## face-centered cubic Cu
GGA-PBE results
bulk modulus: 138 GPa
experimental value: bulk modulus 137.8 GPa

## Co3Ni2Si10 (C2/m)
LDA results
bulk modulus: 196 GPa